DFT results

formula	space group	system	experimental value	theory	remark	result
rutile-type ZrO2	-	-	-	PBEsol	-	hole mass (harmonic mean over directions) 1.943 m_e
GaZn2LiO4	#121	neutral Zn vacancy defect (VZn), 32-atom cell	-	r2SCAN+D3(BJ)	-	net spin moment of the cell 2 μB; largest spin moment on one atom 0.418 μB
CdPd5P	#123	-	-	r2SCAN+SOC	-	density of states within about 0.4 eV of the Fermi level 0.374 states/eV per atom
NiIrCu12	P-1	-	-	vdW-DF3-opt1	-	density of states within about 0.4 eV of the Fermi level 0.538 states/eV per atom
Cs2TiClBr5	I4mm	-	-	HSE06	-	mean electron mass 2.36 electron masses
ZnCo3	#166	-	-	SevenNet-l3i5 (machine-learned potential)	-	elastic constant C44 52.43 GPa; Poisson's ratio (Hill average) 0.347; longitudinal speed of sound in a polycrystal 5.388 km/s; transverse speed of sound in a polycrystal 2.606 km/s; elastic Debye temperature 383.9 K
Sn2ZrS5Se	#8	2D sheet, 2 layers	-	HSE06+D3	-	cleavage energy 0.22 J/m²
h-TiBaO3	-	-	TiBaO3 (P4mm): band gap 3.23 eV	HSE06	-	computed widest gap near the Fermi level 3.321 eV; computed gap between filled and empty levels 3.321 eV
Pt5Mn	#12	-	-	r²SCAN	not the ground state	volume 15.1 Å³ per atom
Pd2V	-	(100)-oriented slab, about 12 Å thick, with Ni for the outermost Pd	-	PBEsol	-	mean distance to the nearest neighbour 2.506 Å; height between the outermost atoms 10.30 Å; distance from a replaced site to the nearest atom of the rest of the film 2.456 Å
PdY2As2	#186	(10-10) surface, 14.7 Å film	-	PBEsol	-	work function 3.53 eV
OsNaO3	#62	(100) surface, 8.0 Å film	-	r²SCAN	-	density of states within about 0.4 eV of the Fermi level 0.575 states/eV per atom